Compound, Method, Remark, Result
the gas-phase reaction SiMeF3 → SiMeF2 + F, a collision-limit estimate on ωB97M(2)//PBE0-D3(BJ), not checked against measurements, log₁₀ of the upper-bound high-pressure-limit rate coefficient in s⁻¹ at 200 °C -57.2; log₁₀ of the upper-bound high-pressure-limit rate coefficient in s⁻¹ at 300 °C -44.1; log₁₀ of the upper-bound high-pressure-limit rate coefficient in s⁻¹ at 400 °C -34.9
reaction SiC* → C* + Si* on Si-terminated NiSi2(111), harmonic transition-state theory on optB88-vdW//rev-vdW-DF2, the same calculation in rev-vdW-DF2 missed its lab check on barriers; the surface itself rearranges, "log10(k1/s⁻¹), forward step, T = 200 °C 3.0; log10(k1/s⁻¹), forward step, T = 300 °C 4.7; log10(k1/s⁻¹), forward step, T = 400 °C 5.9; log10(k_rev/s⁻¹) at 300 °C, per site at unit coverages 5.8"